Simulation summary

r2SCAN meta-GGA gives the (101) facet of HoNi2B2C (space group I4/mmm) (terminated by half a layer of Ho over Ni) a surface energy per unit area of 2.2 J m⁻².

r2SCAN meta-GGA predicts that the (010) surface of BaAu2GeS4 (space group C2221) (ending in Ba over 2 S) has a surface energy per unit area of 0.4 J m⁻².

r2SCAN meta-GGA gives the (001) facet of BiGaO3 (space group Pcca) (terminated by half a layer of O over Ga) a surface energy per unit area of 0.7 J m⁻².

r2SCAN meta-GGA gives the (100) facet of HoCoGa (space group Pnma) (terminated by Ho over Co) a surface energy per unit area of 1.7 J m⁻².

r2SCAN meta-GGA gives the (110) facet of AuSc3O6 (space group P-1) (terminated by O over O and O) a surface energy per unit area of 0.8 J m⁻².

r2SCAN meta-GGA predicts that the (10-11) facet of hexagonal Mn3Ge (space group P63/mmc) (terminated by 2 Mn over MnGe) has a surface energy per unit area of 1.5 J m⁻².

r2SCAN meta-GGA gives the (210) surface of TiNiGe (space group Pnma) (ending in Ge over Ti) a surface energy per unit area of 1.9 J m⁻².

r²SCAN+rVV10 gives the (100) facet of MgZnSe2 (space group Pmn21) (terminated by MgZnSe2 over MgZnSe2) a surface energy per unit area of 0.6 J m⁻².

r2SCAN meta-GGA predicts that the (021) facet of Li4Si2H (space group Cmmm) (terminated by half a layer of Li over Li and Si) has a surface energy per unit area of 0.7 J m⁻².

r2SCAN meta-GGA gives the (010) surface of Ba2VN3 (space group Cmce) (ending in Ba over N) a surface energy per unit area of 0.5 J m⁻².

r2SCAN meta-GGA gives the (103) facet of ScZr2Ru3 (space group P4/mmm) (terminated by ScZr2Ru3 over ScZr2Ru3) a surface energy per unit area of 2.3 J m⁻².

r2SCAN meta-GGA predicts that the (31-1) surface of La2Si2O7 (space group C2/m) (ending in Si over LaO) has a surface energy per unit area of 0.9 J m⁻².